1. substitutional Cu on the Ni sublattice at the Σ9 (221)/[1-10] STGB in CsCl-type NiAl, substituting for Ni 2.7 Å from the boundary plane, one solute atom per 0.74 nm²: DFT-r2SCAN (remark: not checked against measurements) segregation energy from a substitutional site in bulk NiAl (negative if bound) -0.11 eV
2. S substituting for Al at the coincidence interface of NiAl(110) with bcc Ta(110), one solute atom per 0.70 nm², matched at 2:3 surface cells, rotated by 0°, Ta strained by 0.1% and 0.1%: DFT-PBEsol (remark: not checked against measurements; an idealized interface, with no sites tried inside the Ta; the solute relaxes over 1 Å off that site) segregation energy from a substitutional site in bulk NiAl (negative if bound) (most stable site) -1.54 eV
3. Si substituting for Ni at the coincidence interface of NiAl(110) with two sheets of graphene, one solute atom per 1.04 nm², matched at 9:20 surface cells, rotated by 30°, graphene strained by 0.8% and -1.2%: RPBE+D4 (remark: not checked against measurements; an idealized interface, with no sites tried inside the graphene; a lower, rearranged form isn't counted) segregation energy from a substitutional site in bulk NiAl (negative if bound) (most stable site) -1.18 eV
4. Cl substituting for Ni at the metastable form of the coincidence interface of NiAl(110) with N-terminated wurtzite AlN(000-1), substituting on the most open Ni site, one solute atom per 0.93 nm², matched at 8:11 surface cells, rotated by 12.4°, AlN strained by 3.7% and -2.7%: DFT-r2SCAN (remark: not checked against measurements; an idealized interface, with no sites tried inside the AlN; the clean interface may be only metastable) segregation energy from a substitutional site in bulk NiAl (negative if bound) -3.21 eV
5. Ni-site S at the coincidence interface of NiAl(110) on O-terminated α-quartz SiO2(0001), substituting on the most open Ni site, one solute atom per 1.74 nm², matched at 15:8 surface cells, rotated by 30°, SiO2 strained by 2.9% and 0.8%: DFT-r2SCAN (remark: not checked against measurements; an idealized interface, with no sites tried inside the SiO2; the partner has distorted) segregation energy from a substitutional site in bulk NiAl (negative if bound) -3.33 eV